Calculated properties

Q: What does binary-encounter-Bethe (BEB) theory on G0W0 levels//ωB97X-D3(BJ) give for gaseous ZnEt(CF3) (name: ethyl(trifluoromethyl)zinc) (remark: not checked against measurements)?
A: The total electron ionization cross section at 12 eV is 0.210 Å², the total electron ionization cross section at 15 eV is 0.980 Å², the total electron ionization cross section at 20 eV is 3.38 Å², the total electron ionization cross section at 30 eV is 7.69 Å², the total electron ionization cross section at 50 eV is 11.9 Å² and the total electron ionization cross section at 70 eV is 13.4 Å².

Q: What does binary-encounter-Bethe (BEB) theory on G0W0 levels//ωB97X-D3(BJ) give for gaseous Al(NCO)3 (name: tris(isocyanato)aluminium) (remark: not checked against measurements)?
A: The total electron ionization cross section at 12 eV is 0.0649 Å², the total electron ionization cross section at 15 eV is 1.21 Å², the total electron ionization cross section at 20 eV is 3.90 Å², the total electron ionization cross section at 30 eV is 8.87 Å², the total electron ionization cross section at 50 eV is 13.7 Å² and the total electron ionization cross section at 70 eV is 15.3 Å².

Q: What does binary-encounter-Bethe (BEB) theory on G0W0 levels//ωB97X-D3(BJ) give for gaseous PH(CF3) (name: hydrido(trifluoromethyl)phosphorus) (remark: not checked against measurements)?
A: The total electron ionization cross section at 12 eV is 0.133 Å², the total electron ionization cross section at 15 eV is 0.673 Å², the total electron ionization cross section at 20 eV is 2.02 Å², the total electron ionization cross section at 30 eV is 4.68 Å², the total electron ionization cross section at 50 eV is 7.30 Å² and the total electron ionization cross section at 70 eV is 8.23 Å².

Task: estimate the binary-encounter-Bethe (BEB) theory on G0W0 levels//ωB97X-D3(BJ) result for gaseous MgCl(OH) (name: chloro(hydroxo)magnesium) (remark: not checked against measurements).
Answer: total electron ionization cross section at 12 eV 0.169 Å², total electron ionization cross section at 15 eV 1.48 Å², total electron ionization cross section at 20 eV 3.47 Å², total electron ionization cross section at 30 eV 5.99 Å², total electron ionization cross section at 50 eV 7.90 Å² and total electron ionization cross section at 70 eV 8.21 Å²

Q: What does binary-encounter-Bethe (BEB) theory on G0W0 levels//ωB97X-D3(BJ) give for gaseous ZrCl3(hfac) (name: trichloro(hexafluoroacetylacetonato)zirconium) (remark: not checked against measurements)?
A: The total electron ionization cross section at 12 eV is 0.185 Å², the total electron ionization cross section at 15 eV is 2.68 Å², the total electron ionization cross section at 20 eV is 8.16 Å², the total electron ionization cross section at 30 eV is 17.7 Å², the total electron ionization cross section at 50 eV is 27.1 Å² and the total electron ionization cross section at 70 eV is 30.2 Å².